Simulation summary

We ran r²SCAN+rVV10 on Nb3In4O6 (space group P2_1/m) and found that its magnetic moment is 0.0 μB per atom.
We ran r²SCAN on CrTa3C4 (space group R-3m) (remark: the magnetic order is undecided) and found that its magnetic moment is 0.3 μB per atom.
We ran r²SCAN+D4 on SbAsSeS2 (space group P2_1/c) and found that its magnetic moment is 0.0 μB per atom.
When dirubidium tungstate (space group C2/m) is calculated with r²SCAN, the magnetic moment is 0.0 μB per atom.
We ran r²SCAN on RbZr2N3 (space group P-3m1) and found that its magnetic moment is 0.0 μB per atom.
When TcBi3SrLi2O13 (space group P-3) is calculated with vdW-DF-cx, the magnetic moment is 0.0 μB per atom.
We ran r²SCAN+U on Ti11NiO24 (space group Pmmm) and found that its magnetic moment is 0.0 μB per atom.
We ran r²SCAN on Ir3Hg5Te6 (space group Cmcm) and found that its magnetic moment is 0.0 μB per atom.